Simulation summary

CH3CH2I* → C2H5* + I* on Rh(111) precovered with 3.0 CH2CHCH2/nm², A = 1.01 nm²; harmonic transition-state theory on r²SCAN+rVV10//rev-vdW-DF2 (remark: the same calculation in rev-vdW-DF2 missed its lab check on clean surfaces' barriers; the slab's lower magnetic state isn't used); log10 of the rate constant of the forward reaction in s⁻¹ at 200 °C: 8.0; log10 of the rate constant of the forward reaction in s⁻¹ at 300 °C: 8.7; log10 of the rate constant of the forward reaction in s⁻¹ at 400 °C: 9.2; log10 of the reverse rate constant in s⁻¹ at 300 °C, per site at unit coverages: -4.8
the reaction (CH3)2NNH2* → N(CH3)2* + NH2* on Ir(111) precovered with 7.8 CO per nm², 1.03 nm² cell; harmonic transition-state theory on RPBE//rev-vdW-DF2 (remark: the layer rearranges into a higher form than its reference, and a lower one may exist; may be too fast, as any rise to the separated fragments isn't counted; the reactant is unbound in this method, so this means little); log10 of the rate constant of the forward reaction in s⁻¹ at 200 °C: 5.7; log10 of the rate constant of the forward reaction in s⁻¹ at 300 °C: 7.2; log10 of the rate constant of the forward reaction in s⁻¹ at 400 °C: 8.3
reaction Ru(hfac)2(CO)2* → Ru(hfac)(CO)2* + hfac* on Ru(0001) precovered with 3.8 NH per nm², 1.59 nm² cell, hfac: hexafluoroacetylacetonate; harmonic transition-state theory on r²SCAN+rVV10//rev-vdW-DF2 (remark: the same calculation in rev-vdW-DF2 missed its lab check on clean surfaces' barriers; DFT didn't follow the whole path; may be too fast, as any rise to the separated fragments isn't counted); log10 of the rate constant of the forward reaction in s⁻¹ at 200 °C: 6.1; log10 of the rate constant of the forward reaction in s⁻¹ at 300 °C: 7.5; log10 of the rate constant of the forward reaction in s⁻¹ at 400 °C: 8.5
AlH3(N(CH3)3)* → AlH3* + N(CH3)3* on Mo(110) precovered with 5.3 Br per nm², A = 1.12 nm²; harmonic transition-state theory on RPBE//rev-vdW-DF2 (remark: the layer rearranges into a higher form than its reference, and a lower one may exist; it may split as it lands; only an estimate, as no saddle converged; may be too fast, as any rise to the separated fragments isn't counted); log10 of the rate constant of the forward reaction in s⁻¹ at 200 °C: 1.4; log10 of the rate constant of the forward reaction in s⁻¹ at 300 °C: 3.7; log10 of the rate constant of the forward reaction in s⁻¹ at 400 °C: 5.3